{"formula": "A15 V₃Ge", "xc": "DFT-r2SCAN", "density of states N(E) averaged over approximately EF ± 0.2 eV [states/eV per atom]": 1.407}